Calculated properties

TaPtGa (space group F-43m)
functional: r²SCAN
NLO coefficient d_powder: 86.0 pm/V
maximum SHG coefficient d for parallel pump and harmonic polarizations: 117 pm/V
refractive index: 4.292
nonlinear optical Miller delta δ_M: 0.016 pm/V

AsO2 (space group Pnma)
functional: r2SCAN+rVV10
average phonon frequency of the As atoms: 270 1/cm
average phonon frequency of the O atoms: 466 1/cm

Sb2TeSe2 (space group R3m)
functional: r2SCAN+rVV10
average phonon frequency of the Sb atoms: 93 1/cm
average phonon frequency of the Te atoms: 97 1/cm
average phonon frequency of the Se atoms: 112 1/cm

silver mercury indium sulfide (AgHg₂InS₄) (space group I4̄2m, #121)
functional: r2SCAN+rVV10
remark: without LO-TO splitting
highest optical phonon frequency at Γ: 311 1/cm

yttrium nitride (YN) (space group P6₃/mmc, #194), electrons
functional: HSE06 + SOC
Seebeck coefficient α for a doping density of 1e+18/cm³ at 900 K: -584 μV K⁻¹
Seebeck coefficient α for a doping density of 1e+19/cm³ at 900 K: -386 μV K⁻¹
Seebeck coefficient α for a doping density of 1e+20/cm³ at 900 K: -198 μV K⁻¹
Seebeck coefficient α for a doping density of 1e+21/cm³ at 900 K: -63 μV K⁻¹

SnO (space group P212121)
functional: r²SCAN
elastic stiffness C11: 39.2 GPa
elastic stiffness C12: 13.5 GPa
elastic stiffness C13: 18.8 GPa
elastic stiffness C22: 35.0 GPa
elastic stiffness C23: 20.1 GPa
elastic stiffness C33: 50.6 GPa

thorium chloride (ThCl₄) (space group I4₁/a, #88), holes
functional: r2SCAN + SOC
Seebeck coefficient α for a doping density of 1e+18/cm³ at 300 K: 497 μV K⁻¹
Seebeck coefficient α for a doping density of 1e+19/cm³ at 300 K: 302 μV K⁻¹
Seebeck coefficient α for a doping density of 1e+20/cm³ at 300 K: 129 μV K⁻¹
Seebeck coefficient α for a doping density of 1e+21/cm³ at 300 K: 50 μV K⁻¹

zirconium titanium arsenide (ZrTiAs) (space group I4/mmm, #139)
functional: r²SCAN
vibrational free energy at 50 K: 37 meV/atom
vibrational free energy at 100 K: 35 meV/atom
vibrational free energy at 200 K: 21 meV/atom
vibrational free energy at 298 K: -3 meV/atom
vibrational free energy at 600 K: -120 meV/atom
vibrational free energy at 1000 K: -333 meV/atom

La₂GeI₂ (space group R3̄m, #166)
functional: HSE06 + SOC
300 K thermoelectric power (TEP) without doping: -597 μV K⁻¹
600 K thermoelectric power (TEP) without doping: -336 μV K⁻¹
900 K thermoelectric power (TEP) without doping: -236 μV K⁻¹

Ti₁₅Si₉C (space group P6₃mc, #186)
functional: PBEsol
a-axis plasma energy: 1.8 eV
ħω_p,c: 2.7 eV

La₇Ni₃ intermetallic (space group P6₃mc, #186)
functional: r²SCAN
vibrational free energy at 50 K: 13 meV/atom
vibrational free energy at 100 K: 3 meV/atom
vibrational free energy at 200 K: -33 meV/atom
vibrational free energy at 298 K: -80 meV/atom
vibrational free energy at 600 K: -270 meV/atom
vibrational free energy at 1000 K: -583 meV/atom

Nb(S₂)(P₂S₆) (space group Cmce, #64)
functional: r2SCAN + SOC
remark: The undoped crystal's own electrons and holes change the coefficient by 10 μV/K or more up to 10¹⁸ per cm³ at 900 K, and the second set's often at heavier doping and lower temperature too. Those values hang on the gap, and on giving electrons and holes the same relaxation time. r2SCAN usually makes a gap too narrow. HSE06 gives these bands a gap of 2.25 eV; The holes are so heavy that they may hop rather than move in bands, which the calculation assumes
electrical conductivity per relaxation time σ/τ of the undoped material at 900 K: 0.00030 ×10¹⁸ per Ω m s